DFT results

## SrRuO3 (SRO) (Imma, No. 74)
DFT (LDA) results
DOS within ~0.4 eV of EF: 0.715 states/eV per atom
DOS spin polarization near EF: -6.33 %
largest local magnetic moment (spin contribution): 0.644 μ_B
measured: SrRuO3 (perovskite, Pnma): ordered moment 1.4 μB (for Ru, neutron diffraction)

## Ti2Al3 (P4/m, No. 83)
DFT-HSE06 results
remark: doubtful: it includes the strain energy of another functional's geometry
E_form: -0.47 eV per atom